Calculated properties

## a-Sn-In-Ge-O (cation ratio Sn:In:Ge = 54:29:17)
r²SCAN+rVV10 results
remark: a learned potential made the glass
volumetric mass density: 6.303 g/cm³
Young's modulus: 107.427 GPa
mean number of nearest neighbours around a cation: 5.545
average nearest-neighbor bond length: 2.054 Å
energy of formation from the elements: -1.752 eV atom⁻¹

## iron-niobium-phosphorus metallic glass (78 at.% Fe, 9 at.% Nb and 13 at.% P)
r2SCAN results
remark: a learned potential made the glass; some cells are partly ordered
isochoric specific heat capacity from harmonic phonons at 100 K: 0.236 J g⁻¹ K⁻¹
isochoric specific heat capacity from harmonic phonons at 150 K: 0.321 J g⁻¹ K⁻¹
isochoric specific heat capacity from harmonic phonons at 200 K: 0.366 J g⁻¹ K⁻¹
isochoric specific heat capacity from harmonic phonons at 250 K: 0.391 J g⁻¹ K⁻¹
isochoric specific heat capacity from harmonic phonons at 300 K: 0.406 J g⁻¹ K⁻¹
isochoric specific heat capacity from harmonic phonons at 400 K: 0.423 J g⁻¹ K⁻¹